Calculated properties

When Sr2ZrPbO6 [Pm] is calculated with r²SCAN+rVV10 (remark: doubtful), the direction-averaged hole mass mh (harmonic mean) is 2.086 m0. We ran HSE06 hybrid DFT on monoclinic In₆P₄SbAs [Cm] and found that its direction-averaged hole mass mh (harmonic mean) is 0.130 m0 and its enthalpy of mixing ΔH_mix from the Cm end members In₃P₂As and In₃P₂Sb is 2.449 meV/atom. When half-Heusler CoZrAs is calculated with WC, the direction-averaged hole mass mh (harmonic mean) is 1.261 m0. We ran GFN1-xTB (tight binding) on tetragonal Ag₂TeI₄ [I4/m] (remark: doubtful) and found that its direction-averaged hole mass mh (harmonic mean) is 3.667 m0. When monoclinic francium gold copper telluride (FrAu₂CuTe₂) [C2/m] is calculated with r²SCAN+D3(BJ), the direction-averaged hole mass mh (harmonic mean) is 0.542 m0. When monoclinic lutetium silver oxide (Lu₃AgO₆) [P2/m] is calculated with r2SCAN meta-GGA (remark: doubtful), the direction-averaged hole mass mh (harmonic mean) is 2.066 m0. When CsGaBr3 [C2/m] is calculated with DFT (PBEsol), the direction-averaged hole mass mh (harmonic mean) is 2.223 m0, the G_VRH is 2.90 GPa, the Young's modulus (Voigt–Reuss–Hill average) is 7.67 GPa, the VRH Poisson's ratio is 0.320 and the vL (polycrystal) is 1.692 km/s. When trigonal BeBaAsH [P3m1] is calculated with DFT (PBEsol), the direction-averaged hole mass mh (harmonic mean) is 1.717 m0.